Calculated properties

HSE06 on r²SCAN geometries predicts that an O atom (bonded to 1 In and 3 Ga; to 3 Ga without the defect; 2.93 Å from the defect) at an O vacancy holding two H (charge 0; as two H on metals; the missing O was bonded to 3 Ga; nearest metals Ga at 1.9 Å, Ga at 1.9 Å, Ga at 2.1 Å, Ga at 3.1 Å and Ga at 3.6 Å) in amorphous indium-gallium oxide (1:5 In:Ga) (remark: such values missed their lab check; a learned potential made the glass) has a quadrupole coupling C_Q of ¹⁷O of 5.23 MHz. PBEsol ΔSCF on r²SCAN+rVV10 geometries predicts that a Si atom (bonded to 3 H and Cl, and to Ti of the surface) of intact adsorbed SiH3Cl on clean C54 TiSi$_{2}$(001) surface (coverage 0.64 per nm²) (remark: not checked against measurements; the thin slab distorts; the surface is metastable, as it has a lower form; at best metastable, as a reacted form is lower) has a core-level Si 2p3/2 binding-energy shift (relative to Si bonded to 3 H and Cl in gaseous SiH3Cl, after adding the adsorbate-free surface's work function) of -3.70 eV. HSE predicts that V_N near the interfaces of Si$_{3}$N$_{4}$ on polar-terminated GaN (1.8 Å into the amorphous Si3N4 from interface 2, the N face, (000-1), of GaN against Si3N4, at a site bonded to 3 Si) (remark: one site in one model; a metastable level; this method missed its lab check) has a transition level above valence band of amorphous Si3N4 (0/-1) of 1.38 eV and a transition level below conduction band of amorphous Si3N4 (0/-1) of 3.06 eV. rev-vdW-DF2 gives Mn_5/SiO$_{2}$(101) (α-cristobalite, 2.4 OSiMe3 nm⁻², 2.4 OH nm⁻²) (lowest form found, unreacted with the surface) (remark: the same calculation in r2SCAN+rVV10 missed its lab check; may include a change of the surface itself; an atom lies within the surface; rests on an intact structure that is metastable against reacting with the surface) a binding energy per atom against free atoms (positive if bound) of 1.43 eV and an energy to split into adsorbed clusters of 3 and 2 atoms of 3.06 eV. r²SCAN+rVV10 gives the band of the bend of CH bonded to two C and Pt (mixed with the C-C stretch of CH bonded to two C and Pt; the highest in wavenumber of 4 such; one mode per cell) at the reacting site after the step Pt(MeCp)Me3 → C9H15Pt* + H* (Pt(MeCp)Me3 dissociates at a C-H bond of the ring's methyl) on clean Ir(111) surface (1.0 nm² cell) (remark: such values missed their lab check in r2SCAN+rVV10; the product may have lower forms) a harmonic wavenumber of 1352 cm-1 and a harmonic wavenumber with D in place of H of 1224 cm-1. ωB97M-V//ωB97X-D3(BJ) predicts that gaseous Te(OH)(OtBu) (name: (tert-butoxo)(hydroxo)tellurium) (remark: not checked against measurements) has a vertical ionization energy of 8.11 eV, an adiabatic ionization energy of 7.81 eV, an adiabatic electron affinity of 1.06 eV and an anion vertical detachment energy of 2.79 eV. r²SCAN on PBEsol geometries predicts that amorphous Ti60Al15N25 (melt-quenched) (remark: a learned potential made the glass) has a rough share of the projected density of states at the Fermi level (on Ti) of 96 %, a rough share of the projected density of states at the Fermi level (on Al) of 1 % and a rough share of the projected density of states at the Fermi level (on N) of 3 %. r²SCAN gives interstitial Pt in alpha-quartz GeO2 (P3121) (in the lowest form on its migration path) (remark: a rival form or path lies close; not checked against measurements) a lowest principal value of the elastic dipole (positive if it expands the crystal) (charge +2, Fermi level at the valence band top) of -1.7 eV, a middle principal value of the elastic dipole (positive if it expands the crystal) (charge +2, Fermi level at the valence band top) of 2.2 eV and a highest principal value of the elastic dipole (positive if it expands the crystal) (charge +2, Fermi level at the valence band top) of 5.7 eV. r²SCAN gives Pd migration by the vacancy mechanism in TaC (Fm-3m) (on C's site, paired with a vacancy of C) a Bader charge of Pd (at the transition state) of -0.98 e, a magnetic moment of Pd (at the transition state) of 0 μB, a relaxation volume (at the transition state) of 17.1 Å³, a shortest Pd-C distance (at the transition state) of 2.08 Å and a shortest Pd-Ta distance (at the transition state) of 2.45 Å. PBEsol on HSE06 geometries gives a complex of a chlorine-for-oxygen substitution and a nitrogen-for-oxygen substitution in alpha-Al$_{2}$O$_{3}$ (charge +1, spin 1/2, about C1 symmetry, nucleus: Al with 5 O at 1.85 to 2.00 Å and 1 N at 1.91 Å, 1.91 Å from the atom with the most spin) (remark: the isotropic part lacks core polarization) an isotropic ²⁷Al hyperfine coupling a of -20.4 MHz and an axial ²⁷Al hyperfine coupling b (A∥ = a + 2b) of 1.66 MHz. r²SCAN+rVV10 predicts that In cluster with 6 atoms on Ag(111) (lowest flat-lying form) has a shortest In-In distance within the cluster of 3.04 Å, a shortest distance to a surface Ag atom of 2.77 Å, a net Bader charge on the cluster of 1.07 e, a net Hirshfeld spin moment on the cluster of 0.0 μB and an adhesion energy against the free cluster frozen in this shape (positive if bound) of 8.30 eV. r²SCAN predicts that a free-standing 0.84 nm diameter [001] nanowire of orthorhombic ZrSi$_{2}$ (Cmcm) (12 atoms per repeat, as Zr4Si8) (remark: not checked against measurements; magnetic here, unlike the bulk, perhaps spuriously) has an excess energy over the bulk crystal (0 K) of 1.002 eV/atom and an excess energy per nominal surface area (0 K) of 2.00 J/m². ωB97M-V//ωB97X-D3(BJ) predicts that the gas-phase abstraction reaction between Sc(N(CH$_{3}$)$_{2}$)3 and NH$_{2}$ producing Sc(CH$_{3}$NCH$_{2}$)(N(CH$_{3}$)$_{2}$)2 plus NH$_{3}$ (remark: this method missed its lab check on transition metals' reaction enthalpies) has a reaction enthalpy at 298 K of -107.6 kJ/mol, a Gibbs energy of reaction at 100 °C and 1 bar of -112.0 kJ/mol, a Gibbs energy of reaction at 200 °C and 1 bar of -113.2 kJ/mol, a Gibbs energy of reaction at 300 °C and 1 bar of -114.4 kJ/mol and a Gibbs energy of reaction at 400 °C and 1 bar of -115.6 kJ/mol. transition-state theory on HSE06-D3(BJ)//r²SCAN+rVV10 gives the reaction O-W(NtBu)2(NMe2)* + H2O → O-W(NtBu)2(OH)* + HNMe2 (co-reactant's ligand exchange; following O-H* + W(NtBu)2(NMe2)2 → O-W(NtBu)2(NMe2)* + HNMe2; the grafted W is bonded to two O of the surface) on hydroxylated monoclinic HfO2(-111), with 2.3 terminal OH and 2.3 bridging OH per nm² (1.31 nm² cell) (remark: r2SCAN+rVV10 missed its lab check on barriers; a higher saddle may lie on the way; the barrier may be largely the molecule's release from another site) a log10 of the rate of crossing the barrier in s⁻¹ (from the gas at 1 Torr, per free site, 300 °C) of -5.4, a log10 of the rate of crossing the barrier in s⁻¹ (from the gas at 1 Torr, per free site, 400 °C) of -4.1, a log10 of the rate constant of crossing the barrier in s⁻¹ (from the adsorbed state, 100 °C) of -14.3, a log10 of the rate constant of crossing the barrier in s⁻¹ (from the adsorbed state, 200 °C) of -8.3, a log10 of the rate constant of crossing the barrier in s⁻¹ (from the adsorbed state, 300 °C) of -4.4 and a log10 of the rate constant of crossing the barrier in s⁻¹ (from the adsorbed state, 400 °C) of -1.6. r²SCAN+rVV10//rev-vdW-DF2 predicts that the bond-breaking step that turns adsorbed SiClI into adsorbed SiI plus chlorine adatom on Si/Ti-terminated Ti$_{5}$Si$_{3}$(0001) (remark: the same calculation in rev-vdW-DF2 missed its lab check; run without spin, with rev-vdW-DF2's change with spin added; the program warned about an electronic state; no saddle, and the path may rise further) has an energy of the proposed path's top above the adsorbed reactant of 0.29 eV. r²SCAN+rVV10 gives Si(111), with one OH on each top Si atom, after replacing 7.8 OH per nm² by Cl (1.15 nm² cell) a mean Bader charge before the modification (surface Si bonded to 1 Cl of the added atoms) of 0.88 e, a mean Bader charge after the modification (surface Si bonded to 1 Cl of the added atoms) of 0.71 e, a mean length of the intact back bonds to Si before the modification (surface Si bonded to 1 Cl of the added atoms) of 2.351 Å and a mean length of the intact back bonds to Si after the modification (surface Si bonded to 1 Cl of the added atoms) of 2.349 Å. r²SCAN with semicore states gives a Ga atom (bonded to 4 O at 1.80 to 1.90 Å) (the higher in coupling of 2 such) in amorphous gallium-zinc oxide (2:1 Ga:Zn) (defect-free, quenched sample 5) (remark: such values missed their lab check; a learned potential made the glass; the sign means little, as η is near 1) a quadrupole coupling C_Q of ⁷¹Ga of 24.8 MHz. HSE06 on r²SCAN geometries predicts that an O atom (bonded to 3 In; to 4 In without the defect; 3.26 Å from the defect) at an O vacancy with one H 3.7 Å away (charge -1; as H on metal; the missing O was bonded to 3 In; the metals nearest to the vacant site are In at 1.9 Å, In at 2.0 Å, In at 2.4 Å, In at 2.7 Å and Zn at 4.0 Å) in amorphous indium-zinc oxide (5:1 In:Zn) (remark: such values missed their lab check; a learned potential made the glass; the structure isn't a minimum in HSE06; it may ionize in a larger cell; metals trap two of the electrons, and in HSE06 such forms are almost never as stable as charge +1; the sign means little, as η is near 1) has a quadrupole coupling C_Q of ¹⁷O of -4.90 MHz. rev-vdW-DF2 gives an ordered monolayer of the alkyne C12H5F17 (R-C≡CH → RCC* + ½ H2, R = 1H,1H,2H,2H-perfluorodecyl) on bare Ru(0001) (3.17 molecules per nm², 2 per cell) a number of gauche bonds in the tails of 0 per cell, a mean number of bonds to the surface of 6 per molecule and a mean bond length from the molecule's C to the surface's Ru of 2.16 Å. r²SCAN gives Hf$_{0.5}$Zr$_{0.5}$O$_{2}$:(Ca,Ta) in the polar Pca2₁ phase, on 3.12% and 6.25% of cation sites respectively (stress-free, one quasi-random Zr15Hf14Ta2CaO64 cell, uniform polarization reversal through the tetragonal structure) (remark: the same calculation in r2SCAN+rVV10 missed its lab check; real films switch at far lower fields) an intrinsic coercive field from the path's steepest slope (forward) of 12.3 MV/cm and an intrinsic coercive field from the path's steepest slope (backward) of 12.6 MV/cm. HSE06-D3//r²SCAN+rVV10 predicts that CF$_{2}$ on hydroxyl-covered monoclinic ZrO$_{2}$ ($\bar{1}$11) with μ1-OH, bridging OH and H$_{2}$O densities of 2.3, 2.3 and 2.3 nm⁻², respectively (coverage 0.75 per nm², reacted: CHF2 (with H from the surface, on O and Zr)) (remark: not checked against measurements; other products may be lower) has a reactive adsorption energy from the gas (negative if exothermic) of -3.32 eV. r²SCAN predicts that one Fe atom dissolved in the fluorosilicate dielectric (SiOF) with 7% F (charge +1, Fermi level at mid-gap, mean over cells' lowest sites) (remark: not checked against measurements; the glass is a bond-switching model) has a solution energy (against bulk Fe) of 2.95 eV and a solution energy (against a free Fe atom) of -1.68 eV. r²SCAN predicts that polar orthorhombic (Pca21) Hf0.5Zr0.5O2 with Be on 3.12% of the cation sites and compensating vacancies on 1.56% of the O sites ((001) film at +2% biaxial strain, one quasi-random Zr16Hf15BeO63 cell, lowest unconstrained path found for polarization reversal in 32 formula units) (remark: not checked against measurements; the path passes a structure below both polar states) has a switching barrier of 9.4 meV per formula unit. ωB97M-V//ωB97X-D3(BJ) predicts that the gas-phase dissociation PtMe2(PMe3) → PtMe2 + PMe3 (remark: not checked against measurements) has a bond dissociation energy at 0 K of 1.75 eV.